According to DFT-HSE06, Pb2HfTiO6 in I4mm, #107 has a net moment of 0.0 μB per atom. At the DFT-r2SCAN level, Ti3O3N2 in Cmcm, #63 shows a net moment of 0.0 μB per atom.